cobalt (Co) [#225], B step edge (close-packed, triangular microfacet) on the (111) face, unreconstructed, one layer high, from the vicinal (221) surface with terraces 7.1 Å wide; RPBE on rescaled PBEsol geometries (remark: such dipoles came out smaller than the few measured ones); step dipole moment per period (positive if it lowers the work function) 0.201 D
titanium (Ti) [#194], non-close-packed step running along [1-100] on the (0001) surface, unreconstructed, one layer high, from the vicinal (1 1 -2 11) surface with terraces 8.0 Å wide, mean of two alternating steps; r2SCAN+rVV10 on rescaled PBEsol geometries (remark: run without spin, though a magnetic state lies lower; such dipoles came out smaller than the few measured ones); step dipole moment per period (positive if it lowers the work function) 0.826 D
platinum (Pt) [#225], non-close-packed step running along [11-2] on the (111) surface, unreconstructed, one layer high, from the vicinal (132) surface with terraces 5.5 Å wide; LDA on rescaled PBEsol geometries (remark: such dipoles came out smaller than the few measured ones); step dipole moment per period (positive if it lowers the work function) 0.189 D